Calculated properties

Q: What does r2SCAN meta-GGA give for CsGeI2Br (space group Pmmm, No. 47) (remark: doubtful)?
A: The conduction-band effective mass is 0.20 m_0.

Q: What does mBEEF give for the nickel silicide Ni5Si (space group P-62m, No. 189)?
A: The enthalpy of formation is -0.2 eV atom⁻¹.

Task: estimate the MACE-MPA-0 (machine-learned potential) result for beta-Mg2P2O7 (space group C2/m).
Answer: enthalpy of formation -2.7 eV atom⁻¹

Q: What does B3PW91 give for HgBH5 (space group C2/c, No. 15)?
A: The calculated minimum vertical band gap is 1.900 eV.

Q: What does DFT-LDA give for the strontium platinum germanide Sr2PtGe (space group R3m, No. 160)?
A: The enthalpy of formation is -0.7 eV atom⁻¹.

Q: What does PET-OMat-S (machine-learned potential) give for NbVBr6 (space group Fm-3m) (at 1 GPa)?
A: The volume per atom is 34 Å^3/atom.

Q: What does DFT (PBEsol) give for the rubidium sodium niobium oxide Rb2NaNbO4 (space group I-42m, No. 121)?
A: The bulk modulus K is 34 GPa.

Q: What does PET-OMat-S+D3(BJ) (machine-learned potential) give for rhombohedral antimony (sheared by +4.5% between the [11-20] and [0001] axes)?
A: The E_strain is 5.981 meV/atom and the shear stress σs is 1.387 GPa.

Q: What does SCAN+rVV10 give for ordered In0.75Al0.25As (space group P2/m, No. 10) (in the In3AlSb4 lattice) (remark: doubtful: a control may not isolate what it is meant to, or may not be quite as described)?
A: The average DOS within approximately ±0.2 eV of the Fermi level is 0.436 states/eV per atom.

Q: What does MACE-MPA-0 (machine-learned potential) give for NaTi2PbO6 (space group C2/c)?
A: The volume per atom is 16 Å^3/atom.

Q: What does DFT (PBEsol) give for MgPtGa (space group I4mm)?
A: The calculated VBM–CBM gap is 0.0 eV.

Q: What does HSE06 hybrid DFT give for molybdenum diselenide (space group C2/m, No. 12) (P = 1.5 GPa)?
A: The calculated VBM–CBM gap is 0.0 eV.
As measured, MoSe2 (2H, P63/mmc) at ambient pressure has a band gap of 1.1 eV (bulk, indirect).

Task: estimate the LDA+SOC result for BaRh2Sn (space group P63/mmc).
Answer: average DOS within approximately ±0.2 eV of the Fermi level 0.658 states/eV per atom and relative energy E_rel (reference: R-3m structure) 4.87 meV/atom

Q: What does r2SCAN+D4 give for ordered Mg0.5Cd0.5S (space group P4/mmm, No. 123) (in the MgCdSe2 lattice)?
A: The calculated minimum vertical band gap is 1.544 eV.

Task: estimate the PET-OMat-S (machine-learned potential) result for CoRh intermetallic (space group P-3m1, No. 164).
Answer: stiffness matrix element C44 85.19 GPa, polycrystalline Poisson's ratio ν (Hill average) 0.281, polycrystalline longitudinal sound velocity 5.713 km/s, shear sound speed (polycrystalline) 3.152 km/s and Debye temperature (elastic) 448.4 K

Task: estimate the r2SCAN+rVV10 result for PtNi7 intermetallic (space group P-6m2, No. 187).
Answer: magnetic moment 0.7 Bohr magnetons per atom